Calculations on ZrSeTe (P2_1/m, no. 11) with PET-MAD-S 1.6 (machine-learned potential) (remark: doubtful: it includes the strain energy of another functional's geometry) yield an energy relative to the P1 phase of -2.37 meV per atom. With PBEsol+D3(BJ), we obtain for selenium dioxide (Fm-3m, no. 225) (remark: doubtful: it includes the strain energy of another functional's geometry) an energy relative to the P1 phase of 484.5 meV per atom. With SCAN, we obtain for SiO2 (P6222) (remark: doubtful: it includes the strain energy of another functional's geometry) an energy relative to the P1 phase of -37.50 meV per atom.